Hg6SeTe5 in #156 | DFT-PBEsol | calculated band gap: 0.00 eV